Calculated properties

formula	space group	system	method	result
GeN2Ti4	Cmcm, no. 63	-	DFT (r2SCAN)	shear modulus of elasticity 115 GPa; Young's modulus 289 GPa
MgCd2BeS4	Pc	-	hybrid DFT (HSE06)	calculated smallest valence-to-conduction band separation at the same k-point 3.36 eV; calculated electronic band gap Eg with SOC included 3.35 eV; D_calc 3.74 g/cm³; decomposition energy (negative if stable) 31 meV per atom
V2Tc2Si	I4/mmm	-	DFT (r2SCAN)	magnetic moment 0.00 μB per atom
BaMgTe2 (barium magnesium telluride)	R-3m, no. 166	-	hybrid DFT (HSE06)	calculated smallest valence-to-conduction band separation at the same k-point 2.57 eV; calculated electronic band gap Eg with SOC included 1.88 eV
AuReN2 (gold rhenium nitride)	P42/mmc, no. 131	(2 0 1) slab	DFT (r2SCAN)	surface formation energy 0.45 J/m2
Zr13Nb3N16 (zirconium niobium nitride)	P-6m2, no. 187	-	DFT (r2SCAN)	D_calc 7.30 g/cm³; decomposition energy (negative if stable) 166 meV per atom; cohesive energy 6.98 eV/atom; density of states at the Fermi level 0.31 per eV per atom
Cu3Li3P2Se8	I-43m, no. 217	-	hybrid DFT (HSE06)	calculated band-gap energy 0.17 eV
Cu2MgSnSe4 (copper magnesium tin selenide)	I-4, no. 82	-	DFT (r2SCAN)	average volume per atom 24.0 Å³/atom
ZrWC2	P63/mmc	-	DFT (r2SCAN)	E_f -0.56 eV/atom
Cu2Mo4O13 (copper molybdenum oxide)	P-1, no. 2	-	DFT (r2SCAN)	D_calc 4.39 g/cm³; decomposition energy (negative if stable) 34 meV per atom; cohesive energy 5.34 eV/atom
MgV10Cu7	C2/m	(001) surface	DFT (r2SCAN)	surface formation energy 1.41 J/m2
CsMgSb (cesium magnesium antimonide)	P4/nmm, no. 129	-	r2SCAN+rVV10	magnetic moment 0.00 μB per atom
YHf2N3 (yttrium hafnium nitride)	P-3m1, no. 164	(01-12) slab	DFT (r2SCAN)	work function 1.77 eV
Ca3Be2As2S2	R-3m	-	hybrid DFT (HSE06)	calculated smallest valence-to-conduction band separation at the same k-point 2.80 eV
LiSr4BiTe3 (lithium strontium bismuth telluride)	Pmmn, no. 59	(0 0 1) slab	r2SCAN+rVV10	surface formation energy 0.50 J/m2
CaGd3Tb4N8 (calcium gadolinium terbium nitride)	Cmmm, no. 65	-	DFT (r2SCAN)	shear modulus of elasticity 104 GPa; Young's modulus 254 GPa